Ba₂CaTe₃ (P-3m1) was studied in PET-OMAD-S (machine-learned potential) (remark: without LO-TO splitting), where its highest optical phonon frequency at Γ equals 186 cm⁻¹. Within HSEsol, BaMgPdCd (R3m) (remark: without LO-TO splitting) is found to have a highest optical phonon frequency at Γ of 253 cm⁻¹. Within r2SCAN, HfTi3Ge2C6 (P3m1) (remark: without LO-TO splitting) is found to have a highest optical phonon frequency at Γ of 766 cm⁻¹. Within PBEsol, La₂InGa (P4/mmm) (remark: without LO-TO splitting) is found to have a highest optical phonon frequency at Γ of 120 cm⁻¹. Within EAM (force field), TaPt (Cmcm) (+1.5% isotropic strain within the (010) plane) (remark: without LO-TO splitting) is found to have a highest optical phonon frequency at Γ of 144 cm⁻¹. ZrAuAl (F-43m) was studied in PBEsol (remark: without LO-TO splitting), where its highest optical phonon frequency at Γ equals 258 cm⁻¹. Within r2SCAN, In₂GaAlP₃Sb (Cm) (+2% isotropic strain within the (001) plane) (remark: without LO-TO splitting) is found to have a highest optical phonon frequency at Γ of 371 cm⁻¹. Within PBEsol, Hf2CuAs4 (P-4m2) (remark: without LO-TO splitting) is found to have a highest optical phonon frequency at Γ of 241 cm⁻¹. Within PBEsol, Mg2La2CuAgP4 (Cm) (remark: without LO-TO splitting) is found to have a highest optical phonon frequency at Γ of 352 cm⁻¹. Ag₂CdGeS₂Se₂ (Fmm2) was studied in r2SCAN (remark: without LO-TO splitting), where its highest optical phonon frequency at Γ equals 349 cm⁻¹. Within HSE12+SOC, B19 WIr (Pmma) (-2.25% isotropic strain within the (010) plane) (remark: without LO-TO splitting) is found to have a highest optical phonon frequency at Γ of 215 cm⁻¹. Within r2SCAN, CsRbAu₂Te₂Se₄ (C2) (+0.5% uniaxial deformation along [100]) (remark: without LO-TO splitting) is found to have a highest optical phonon frequency at Γ of 231 cm⁻¹. Within PBEsol, Ti₄SeS (P-6m2) (remark: without LO-TO splitting) is found to have a highest optical phonon frequency at Γ of 365 cm⁻¹. Within PBEsol, KLaSe₂ (P-3m1) (remark: without LO-TO splitting) is found to have a highest optical phonon frequency at Γ of 176 cm⁻¹. Within PBEsol, NaLiCdO₂ (C2/m) (remark: without LO-TO splitting) is found to have a highest optical phonon frequency at Γ of 544 cm⁻¹. Ca₃Bi₂ (P-3m1) was studied in HSE12s (remark: doubtful: it relaxed to a cell whose proportions differ from the given one's by over 8%; without LO-TO splitting), where its highest optical phonon frequency at Γ equals 183 cm⁻¹. La₃GaC (Pm-3m) (constrained to the Gd₃GaC lattice) was studied in r2SCAN (remark: without LO-TO splitting), where its highest optical phonon frequency at Γ equals 181 cm⁻¹. SnGeSe₄ (C2/m) (-1.5% isotropic strain within the (100) plane) was studied in rVV10 (remark: without LO-TO splitting), where its highest optical phonon frequency at Γ equals 239 cm⁻¹. Cs₂CdO₂ (I4/mmm) was studied in PBEsol (remark: without LO-TO splitting), where its highest optical phonon frequency at Γ equals 627 cm⁻¹. Within HSE06, V₃PtN (Pm-3m) (remark: without LO-TO splitting) is found to have a highest optical phonon frequency at Γ of 740 cm⁻¹. RhPt₃ (Pmmm) was studied in r2SCAN (remark: without LO-TO splitting), where its highest optical phonon frequency at Γ equals 203 cm⁻¹. Within PET-OMat-S (machine-learned potential), ScCu₄Ga (F-43m) (remark: without LO-TO splitting) is found to have a highest optical phonon frequency at Γ of 330 cm⁻¹. Within HSE06, RbNa₂H₃ (Immm) (remark: without LO-TO splitting) is found to have a highest optical phonon frequency at Γ of 895 cm⁻¹. Within PBEsol, TaMn (Pm-3m) (remark: without LO-TO splitting) is found to have a highest optical phonon frequency at Γ of 228 cm⁻¹.